Calculated properties

monoclinic HfO2 (space group P21/c), Sn on Hf's site next to Sn on Hf's site, charge -1, spin 1/2, about C1 symmetry, nucleus: O with 3 Hf at 2.14 to 2.19 Å and 1 Sn at 2.30 Å, 2.3 Å from the atom with the most spin
functional: PBEsol on HSE06 geometries
remark: this charge is never the stable one
a_iso(¹⁷O): -90.3 MHz
axial component of the ¹⁷O hyperfine tensor, (A∥ − A_iso)/2: -12.3 MHz
¹⁷O quadrupolar coupling constant CQ: -1.14 MHz
Voronoi atomic spin population ρ: 0.096 electrons